DFT results

With GGA-PBEsol, we obtain for Cd3Zn3S4Se2 (Cm, #8) an incompressibility of 64 GPa. Calculations on KScTi2O6 (C2/c) with GGA-PBEsol yield an incompressibility of 63 GPa. With PET-OMAD-S (machine-learned potential), we obtain for IrPd3Ge2Si2 (Pm, #6) an incompressibility of 160 GPa. With GGA-PBEsol, we obtain for Y6Cu2Zn3Ag (I4mm, #107) an incompressibility of 72 GPa. With GGA-PBEsol, we obtain for Ta2Pd4Au3 (C2/m, #12) an incompressibility of 223 GPa. Calculations on Hf3Ni2Si2Ge2 (Cm, #8) with PET-OMat-S (machine-learned potential) yield an incompressibility of 149 GPa. Calculations on GaPOS3 (P1, #1) with HISS yield an incompressibility of 29 GPa. Calculations on Ti3Ni2AgAl15 (Cm) with EAM (force field) (remark: doubtful: it relaxed to a cell whose proportions differ from the given one's by over 8%) yield an incompressibility of 76 GPa. Calculations on CoPt5 (P4/mmm, #123) with GGA-PBEsol yield an incompressibility of 275 GPa. Calculations on La3MnGaS7 (P6_3, #173) with GGA-PBEsol (remark: not the ground state) yield an incompressibility of 62 GPa. With PET-OMat-S (machine-learned potential), we obtain for HfPtPd2 (I4/mmm, #139) an incompressibility of 186 GPa. Calculations on Ba2Au6SiGe (P4mm, #99) with PET-MAD-S 1.6 (machine-learned potential) yield an incompressibility of 68 GPa. Calculations on Mn2FePd3Ni3 (R32, #155) with MACE-MPA-0 (machine-learned potential) (remark: not the ground state) yield an incompressibility of 143 GPa. Calculations on Zr2Ta4Mo2Si3Ge (C2, #5) with PET-OMAD-S (machine-learned potential) yield an incompressibility of 176 GPa. With GGA-PBEsol, we obtain for Lu2S3O (Cm, #8) an incompressibility of 81 GPa. Calculations on AgZnGaTe3 (Cm, #8) with GGA-PBEsol yield an incompressibility of 49 GPa. Calculations on Co2Pt2Ni3 (R-3m) with SevenNet-0 (machine-learned potential) yield an incompressibility of 236 GPa. With GGA-PBEsol, we obtain for MgPbSnSe3 (P3m1, #156) an incompressibility of 58 GPa. With HSE06 hybrid DFT, we obtain for MgFe6P4 (P-6m2, #187) an incompressibility of 240 GPa. Calculations on Mg2HgSe2Te (Cmc2_1, #36) with r2SCAN meta-GGA yield an incompressibility of 45 GPa. Calculations on Tl2Pb2Se3 (C2/m, #12) with GGA-PBEsol yield an incompressibility of 25 GPa. With GGA-PBEsol, we obtain for Zn3S2Te (P6_3mc, #186) an incompressibility of 65 GPa. Calculations on SrTa2O6 (C2/m, #12) with r2SCAN meta-GGA yield an incompressibility of 102 GPa. Calculations on MnFe5CoNi5 (P4mm) with GGA-PBEsol yield an incompressibility of 220 GPa.